- CuAtO₃(OH) in Pnma: r²SCAN+U calculated band gap 2.33 eV
- Ni₂GeP in Pnma: r²SCAN electrons per atom (filled shells, Ni 3d) 8.8, band centre from the Fermi level (filled shells, Ni 3d) -2.69 eV, electrons per atom (filled shells, Ge 4s) 1.6, band centre from the Fermi level (filled shells, Ge 4s) -8.82 eV, electrons per atom (filled shells, Ge 4p) 2.8, band centre from the Fermi level (filled shells, Ge 4p) -3.76 eV
- La2Co2Si in C2/c: r²SCAN interband ε2 (3 eV) 15, interband ε2 (5 eV) 7.7
- C4H8N4O2 in P-1: r²SCAN+rVV10 electron density of states mass 4.3 m_e, effective density of conduction states at 300 K 2.2e+20 per cm³, distance to the next conduction band 0.19 eV, hole mass 5.2 m_e, hole density of states mass 5.6 m_e, effective density of valence states at 300 K 3.3e+20 per cm³
- HfZr₂RhAu₂Al₃ in Amm2: r²SCAN reflectance (450 nm) 51 %, reflectance (550 nm) 47 %, reflectance (633 nm) 52 %, reflectance (650 nm) 52 %
- Ca₃MgAu₃ intermetallic in Cmcm: r²SCAN colour CIELAB (L*) 85, colour CIELAB (a*) 2, colour CIELAB (b*) 1, colour CIELAB (C*) 2
- yttrium magnesium palladium arsenide (YMgPd₂As₂) in P6₃/mmc: r²SCAN reflectance (450 nm) 38 %, reflectance (550 nm) 36 %, reflectance (633 nm) 35 %, reflectance (650 nm) 35 %
- Pr₂Ti₃O₈Cl₂ in Pbcn: HSE (remark: 4f levels left out) calculated least direct gap 4.71 eV
- cesium silver cadmium oxide (CsAgCdO₂) in Cmme: r²SCAN electrons per atom (filled shells, O 2p) 5.2, band centre from the valence band top (filled shells, O 2p) -2.14 eV
- Y₄PdPS₂ in P2/m: r²SCAN resistivity times mean free path along worst axis 39.2 ×10⁻¹⁶ Ω m²
- C₁₂H₁₇N₃O₃ in P1̄: r²SCAN+rVV10 distance to the next valence band 0.00 eV
- C9H13Cl2CuN3 in P-1: HSE sizes of the largest moments within atomic spheres (Cu) 0.70 μB
- Mg2Pd2Al in Immm: r²SCAN quadrupole coupling size (Pd) 189 MHz, highest NQR line (Pd) 56.3 MHz, field gradient Vzz (Al) 4.75 ×10²¹ V/m², field gradient's asymmetry (Al) 0.62, quadrupole coupling size (Al) 16.8 MHz, highest NQR line (Al) 4.74 MHz
- thallium bismuth plutonium telluride (Tl₃Bi₂PuTe₆) in C2/m: HSE calculated least direct gap 1.21 eV
- cesium magnesium uranium sulfide (Cs₂MgU₂S₆) in C2/m: r²SCAN+rVV10 mean Bader charge (Cs) 0.82 e, mean Bader charge (Mg) 1.71 e, mean Bader charge (U) 2.10 e, mean Bader charge (S) -1.26 e
- LaY₂Co intermetallic in Cmcm: r²SCAN magnetic moment 0.00 μB/atom
- niobium vanadium boride (Nb₂VB₄) in Immm: r²SCAN interband ε2 (0.5 eV) 50, interband ε2 (0.75 eV) 36, interband ε2 (1 eV) 31, interband ε2 (1.25 eV) 25, interband ε2 (1.5 eV) 21, interband ε2 (2 eV) 19
- (H3O)ReO4 in P-1: r²SCAN r2SCAN gap without the coupling 4.51 eV
- tin vanadium chloride (SnV₃Cl₈) in R3̄m: r²SCAN+U+rVV10 distance to the next valence band of its spin 0.43 eV
- NdPtGa intermetallic in Pnma: r²SCAN elastic constant (C44) 48.6 GPa, elastic constant (C55) 17.6 GPa, elastic constant (C66) 25.8 GPa
- CaNi₂Fe(PO₄)₃ in Imma: r²SCAN+U mean Bader basin volume (Ca) 13.6 Å³, mean Bader basin volume (Ni) 8.8 Å³, mean Bader basin volume (Fe) 7.4 Å³, mean Bader basin volume (P) 2.8 Å³, mean Bader basin volume (O) 14.1 Å³
- La₂RuCu₃Ga₄ intermetallic in P4̄m2: r²SCAN volume 18.3 Å³/atom
- Ta₃P₆TeO₂₄ in R3: r²SCAN electron effective mass 4.90 m_e
- Na3PuV2Se6 in C2/m: r²SCAN mean Bader charge (Na) 0.85 e, mean Bader charge (Pu) 1.75 e, mean Bader charge (V) 1.36 e, mean Bader charge (Se) -1.17 e